DFT results

amorphous Si72Mg28 oxynitride with 21% N by r²SCAN (remark: a learned potential made the glass) => computed band gap (tail states included) 3.819 eV
non-crystalline Si$_{0.7}$Al$_{0.3}$O$_{1.85}$ by HSE06 (remark: a learned potential made the glass) => computed band gap (tail states included) 6.002 eV
amorphous In80Hf20 oxide by r2SCAN+rVV10 (remark: a learned potential made the glass) => electronic dielectric constant 4.39, static dielectric constant (electronic + ionic) 17.2
non-crystalline Al$_{0.78}$Si$_{0.22}$O$_x$ by r2SCAN+rVV10 (remark: a learned potential made the glass; this method failed its lab check; its conductivities tend to be low) => vibrational thermal conductivity at 100 K in the Allen–Feldman model 0.530 W/mK, vibrational thermal conductivity at 150 K in the Allen–Feldman model 0.832 W/mK, vibrational thermal conductivity at 200 K in the Allen–Feldman model 1.06 W/mK, vibrational thermal conductivity at 250 K in the Allen–Feldman model 1.24 W/mK, vibrational thermal conductivity at 400 K in the Allen–Feldman model 1.53 W/mK, vibrational thermal conductivity at 500 K in the Allen–Feldman model 1.62 W/mK
non-crystalline S-Ge (40 at.% Ge, balance S) by r2SCAN with HSE06's shift (remark: a learned potential made the glass; this method failed a lab check: Tauc gap, between like materials) => computed Tauc gap 1.690 eV
a-Ni$_{0.68}$Si$_{0.27}$W$_{0.05}$ by r²SCAN (remark: a learned potential made the glass; some cells are partly ordered) => harmonic phonon specific heat at 100 K 0.218 J g⁻¹ K⁻¹, harmonic phonon specific heat at 150 K 0.302 J g⁻¹ K⁻¹, harmonic phonon specific heat at 200 K 0.349 J g⁻¹ K⁻¹, harmonic phonon specific heat at 250 K 0.377 J g⁻¹ K⁻¹, harmonic phonon specific heat at room temperature 0.394 J g⁻¹ K⁻¹, harmonic phonon specific heat at 400 K 0.413 J g⁻¹ K⁻¹
amorphous SrTiO3, Eu on Sr's site, mean over sites by r²SCAN (remark: the same calculation in HSE06 failed its lab check; a learned potential made the glass) => charge-state transition level (+/0) referenced to the VBM 1.87 eV, charge-state transition level (0/-) referenced to the VBM 3.41 eV
non-crystalline hafnium aluminum oxynitride (Hf$_{0.67}$Al$_{0.33}$O$_{1.475}$N$_{0.24}$) by r2SCAN+rVV10 (remark: a learned potential made the glass; this method failed its lab check; its conductivities tend to be low) => κ$_{AF}$ at room temperature 0.823 W/mK, thermal diffusivity D at room temperature 0.329 mm²/s